First-principles data

At the r²SCAN+rVV10 level, Ir(111) on Ta2O5(111) (B-type pentoxide structure) (remark: this method failed a lab check: a work of adhesion's change between two substrates) shows an interfacial work of separation of 1.32 J/m^2, a W$_{ad}$ (capped at 2γ_metal) of 1.32 J/m^2 and a Young's contact angle of 123 degrees.
According to r²SCAN with HSE06 band edges, TaC on Ge(001) (remark: this method failed its lab check) has a Schottky barrier Φ$_{n}$ of 0.68 eV and a Schottky barrier Φ$_{p}$ of -0.03 eV.